Simulation summary

[r2SCAN] intermetallic Sc3GaAl in Cmcm: electric field gradient V_zz at Ga = -1.52 ×10²¹ V/m², η_Q(Ga) = 0.13, magnitude of the Ga quadrupole coupling constant = 6.27 MHz, highest zero-field quadrupole resonance frequency of the Ga nuclei = 3.14 MHz, electric field gradient V_zz at Al = -0.48 ×10²¹ V/m², η_Q(Al) = 0.09